DFT results

| crystal | case | theory | remark | result |
|---|---|---|---|---|
| unsupported 6-cation-layer Hf0.5Zr0.5O2 (001) slab cleaved from the tetragonal P42/nmc phase | indices defined for lattice constants 3.6, 3.6, 5.2 Å, hafnium and zirconium occupying alternate planes, double-sided adsorption with 1 H2O per side in a 26 Å² cell | r²SCAN+rVV10 | not checked against measurements; the film left that phase as it relaxed, and what it became depends on the search; sensitive to the arrangement of H | distance between cation planes 1 and 2, counting from the side with the higher vacuum potential 2.621 Å; distance between cation planes 2 and 3, counting from the side with the higher vacuum potential 2.631 Å; distance between cation planes 3 and 4, counting from the side with the higher vacuum potential 2.627 Å; distance between cation planes 4 and 5, counting from the side with the higher vacuum potential 2.629 Å; distance between cation planes 5 and 6, counting from the side with the higher vacuum potential 2.623 Å |
| unsupported 6-cation-layer (001) slab cleaved from ferroelectric o-HfO2 (Pca21) | polar axis along c, uptake of 1 HCl per face per 26 Å² cell, face polarity as cut | r²SCAN+rVV10 | not checked against measurements; the film left that phase as it relaxed, and what it became depends on the search | out-of-plane distance between metal-ion layers 1 and 2, numbered from the positively poled face 2.602 Å; out-of-plane distance between metal-ion layers 2 and 3, numbered from the positively poled face 2.588 Å; out-of-plane distance between metal-ion layers 3 and 4, numbered from the positively poled face 2.586 Å; out-of-plane distance between metal-ion layers 4 and 5, numbered from the positively poled face 2.581 Å; out-of-plane distance between metal-ion layers 5 and 6, numbered from the positively poled face 2.544 Å |
| a free-standing (-101) film of 8 cation layers cut from monoclinic (P21/c) ZrO2 | with 2 H2O taken up on each face per 35 Å² cell | r²SCAN+rVV10 | not checked against measurements | out-of-plane distance between metal-ion layers 1 and 2, numbered from each free surface and averaged over the two 1.901 Å; out-of-plane distance between metal-ion layers 2 and 3, numbered from each free surface and averaged over the two 2.021 Å; out-of-plane distance between metal-ion layers 3 and 4, numbered from each free surface and averaged over the two 1.986 Å; out-of-plane distance between metal-ion layers 4 and 5, numbered from each free surface and averaged over the two 1.982 Å |
| unsupported 12-cation-layer slab model of the (10-10) surface of α-Al2O3 (corundum, R-3c) | Miller indices referred to a 4.8 × 4.8 × 13.0 Å cell, 3 HF adsorbed per 62 Å² surface cell on each side | r²SCAN+rVV10 | not checked against measurements | out-of-plane distance between metal-ion layers 1 and 2, numbered from each free surface and averaged over the two 1.384 Å; out-of-plane distance between metal-ion layers 2 and 3, numbered from each free surface and averaged over the two 1.404 Å; out-of-plane distance between metal-ion layers 3 and 4, numbered from each free surface and averaged over the two 1.363 Å; out-of-plane distance between metal-ion layers 4 and 5, numbered from each free surface and averaged over the two 1.375 Å; out-of-plane distance between metal-ion layers 5 and 6, numbered from each free surface and averaged over the two 1.369 Å; out-of-plane distance between metal-ion layers 6 and 7, numbered from each free surface and averaged over the two 1.375 Å |